Calculated properties

## Zr3InN2 (space group P63/mmc), at 16 GPa
DFT (r2SCAN) results
DOS within ~0.4 eV of E_F: 0.437 states/eV per atom

## Sr2HfZrP4 (strontium hafnium zirconium phosphide) (space group No. 65), ordered P2/m structure with 62% unlike-atom pairs
DFT (r2SCAN) results
DOS within ~0.4 eV of E_F: 0.221 states/eV per atom
energy per atom referenced to the P2/m-ordered phase with 46% unlike pairs: 355.6 meV atom⁻¹

## Mg5Pt6Al intermetallic (space group No. 71)
hybrid DFT (HSE06) results
DOS within ~0.4 eV of E_F: 0.187 states/eV per atom

## Sc4GeSe3 (space group No. 13), -2% isotropic strain within the (001) plane
DFT-PBEsol results
DOS within ~0.4 eV of E_F: 0.397 states/eV per atom
elastic strain energy: 7.035 meV atom⁻¹
mean in-plane stress (negative in compression): -2.782 GPa

## Ca4CoNi3Ga8 intermetallic (space group No. 8), fixed Ba4CoNi3Ga8 cell
DFT (LDA) results
DOS within ~0.4 eV of E_F: 0.627 states/eV per atom

## Ta2MoPd9 intermetallic (space group No. 123), biaxially strained by +3.6% in the (001) plane, cell otherwise fixed
DFT (r2SCAN) results
DOS within ~0.4 eV of E_F: 0.682 states/eV per atom
degree of spin polarisation around E_F: 37.94 %
highest spin magnetic moment among all atomic sites: 2.797 Bohr magnetons

## Cr2C (dichromium carbide) (space group No. 70), -1.5% isotropic strain within the (001) plane
DFT-PBEsol results
DOS within ~0.4 eV of E_F: 0.755 states/eV per atom
elastic strain energy: 8.918 meV atom⁻¹
mean in-plane stress (negative in compression): -10.53 GPa

## TiAl2 (space group I41/amd)
TASK results
DOS within ~0.4 eV of E_F: 0.380 states/eV per atom

## Ni3ZnAg2Cu9 (space group Cm)
hybrid DFT (HSE06) results
DOS within ~0.4 eV of E_F: 0.340 states/eV per atom

## Fe2Ni12GaSn (space group I4/mmm)
DFT-PBEsol results
DOS within ~0.4 eV of E_F: 0.793 states/eV per atom
degree of spin polarisation around E_F: -34.68 %
highest spin magnetic moment among all atomic sites: 2.857 Bohr magnetons

## Cd3Dy (space group I4/mmm), -1.2% uniaxial strain along [110]
DFT-PBEsol results
DOS within ~0.4 eV of E_F: 1.403 states/eV per atom
elastic strain energy: -16.21 meV atom⁻¹
axial stress under uniaxial loading (tensile positive): -0.316 GPa

## W2Pb2S5Se3 (space group P3m1), on the lattice of W2Sn2S5Se3
r2SCAN+rVV10 results
remark: doubtful: a control may not isolate what it is meant to, or may not be quite as described
DOS within ~0.4 eV of E_F: 0.506 states/eV per atom

## Hf6PtSn (space group P-3)
DFT-PBEsol results
DOS within ~0.4 eV of E_F: 0.831 states/eV per atom

## Sc6AsP2Sb3 (space group No. 12), -0.5% isotropic strain within the (010) plane
hybrid DFT (HSE06) results
DOS within ~0.4 eV of E_F: 0.143 states/eV per atom
elastic strain energy: 0.569 meV atom⁻¹
mean in-plane stress (negative in compression): -0.837 GPa

## UVC2 (uranium vanadium carbide) (space group No. 62)
HISS results
DOS within ~0.4 eV of E_F: 0.455 states/eV per atom

## Ni7PdAl4 intermetallic (space group No. 6)
HISS results
DOS within ~0.4 eV of E_F: 0.337 states/eV per atom

## MnFePtNi intermetallic (space group No. 47)
DFT (r2SCAN) results
DOS within ~0.4 eV of E_F: 0.625 states/eV per atom
highest spin magnetic moment among all atomic sites: 3.644 Bohr magnetons

## IrCo3Si8 (iridium cobalt silicide) (space group No. 65)
LAK results
DOS within ~0.4 eV of E_F: 0.310 states/eV per atom

## BaMg6Cu2Au2 intermetallic (space group No. 38), fixed BaMg6Ag2Au2 cell
DFT (r2SCAN) results
DOS within ~0.4 eV of E_F: 0.511 states/eV per atom

## AlGa3Sn4S4 (aluminum gallium tin sulfide) (space group No. 6)
HSEsol results
remark: doubtful: the cell's symmetry or starting geometry may have kept it from a lower structure
DOS within ~0.4 eV of E_F: 0.281 states/eV per atom

## CrSb2 (space group Pnn2), +2% uniaxial strain along [100]
r2SCAN+rVV10 results
DOS within ~0.4 eV of E_F: 0.289 states/eV per atom
highest spin magnetic moment among all atomic sites: 3.010 Bohr magnetons
lab value: unstrained CrSb2 (marcasite/loellingite type, Pnnm): ordered moment = 1.94 μB (for Cr, 4 K, neutron diffraction)

## Nb3W6Ta2Mo (space group Immm), at 3 GPa
r2SCAN+SOC results
DOS within ~0.4 eV of E_F: 0.556 states/eV per atom

## PtCu6Al7 intermetallic (space group No. 10)
r2SCAN+rVV10 results
DOS within ~0.4 eV of E_F: 0.247 states/eV per atom

## Cu2MgSiS2TeSe (space group No. 9)
MS2 results
DOS within ~0.4 eV of E_F: 0.375 states/eV per atom